r2SCAN run on Pr3Cu4Sn4 [Immm] finished: K_0 = 82 GPa